{"formula": "Ti8Co15Si8", "sg": "F-43m", "case": "(311) face", "xc": "r2SCAN", "surface energy [J/m2]": 2.75}
{"formula": "YCu3Au2", "sg": "R3m", "case": "(10-11) face", "xc": "r2SCAN", "surface energy [J/m2]": 1.34}
{"formula": "Zr3NbMoMnGe3", "sg": "Immm", "xc": "r2SCAN", "atomic volume [Å^3/atom]": 17.9}
{"formula": "Co3Be2Si", "sg": "P-3m1", "case": "(10-12) face, NM calculation", "xc": "r2SCAN", "surface energy [J/m2]": 2.93}
{"formula": "aluminum nitride", "sg": "Fm-3m", "xc": "r2SCAN+rVV10", "calculated bandgap [eV]": 5.57, "expt.": "AlN (P63mc): band gap 6.1 eV"}
{"formula": "scandium digermanide", "sg": "Cmcm", "xc": "r2SCAN+rVV10", "net spin moment [μB/atom]": 0.00}
{"formula": "FrMgSb", "sg": "P4/nmm", "case": "elements: metals", "xc": "r2SCAN", "formation energy of the most stable exchange antisite pair [eV]": 4.46}
{"formula": "hexagonal zirconium monoxide", "xc": "PBEsol", "modulus of rigidity [GPa]": 125, "Young's modulus E [GPa]": 313}